Computed values

Task: estimate the LDA result for an yttrium-for-barium substitution (Y_Ba) in hexagonal LiBaAs (P6̄m2, #187) (site fraction 1/8).
Answer: calculated widest band gap in the vicinity of the Fermi level 0.388 eV and calculated energy separation between the highest filled and lowest empty states 0.000 eV